orthorhombic palladium diselenide, neutral point defect Se_Pd, simulation box of 24 atoms | r2SCAN+rVV10 | electronic density of states near the Fermi level (within about 0.4 eV) 0.547 states/eV per atom
BiSbS3, neutral point defect V_Sb in a sheet, simulation box of 20 atoms | DFT-PBE (remark: doubtful: the moment doesn't fit the electron count, so bands are partly filled on this k-mesh) | net spin magnetization integrated over the cell 0.778 μ_B | maximum atom-resolved spin moment 0.096 μ_B
Sb2Ge3O9 in P63/m, two-dimensional (2D) nanosheet, 1 monolayer | r2SCAN+rVV10 | valence band maximum below the vacuum level 6.66 eV
indium (In) in P63/mmc, (0001) surface plane, 5.5 Å thick | revPBE (remark: doubtful: it includes the strain energy of another functional's geometry) | surface formation energy 0.27 J m⁻² [experimental value: In (I4/mmm): mean surface energy = 0.6 J/m²]
SrIn2Al2 in Imm2 | DFT-PBE | electronic density of states near the Fermi level (within about 0.2 eV) 0.267 states/eV per atom
ZrTe in P-6m2, (11-20) surface, 15.2 Å film | revPBE | computed VBM–CBM gap 0.00 eV
Lu6AlGaO12 in R-3 | DFT-r2SCAN | average volume per atom 12.5 Å³ per atom
GaInO3(0001) slab in R-3, 14.1 Å thick | DFT-PBEsol | surface formation energy 1.19 J m⁻²
ZrTa3C4 in Pm-3m | DFT-PBEsol | electronic density of states near the Fermi level (within about 0.4 eV) 0.299 states/eV per atom | Hill-averaged shear modulus GH 225.6 GPa | Young's modulus E in the Hill approximation 547.2 GPa | enthalpy of mixing ΔH_mix from the Fm-3m end members TaC and ZrC -7.368 meV/atom | ν (Hill average) 0.213 | aggregate compressional wave velocity VP 7.036 km/s
CuAl in P4/mmm | RPBE+D3 (remark: doubtful: it includes the strain energy of another functional's geometry) | enthalpy of formation -0.16 eV/atom [experimental value: CuAl (η2, C2/m): formation enthalpy = -0.207 eV/atom]
lithium fluoride (LiF) in Fm-3m, neutral point defect V_Li, simulation box of 54 atoms | DFT-r2SCAN | net spin magnetization integrated over the cell 1 μ_B | maximum atom-resolved spin moment 0.084 μ_B
VP, (10-10) film, about 8 Å thick | DFT (LDA) | electronic density of states near the Fermi level (within about 0.2 eV) 0.916 states/eV per atom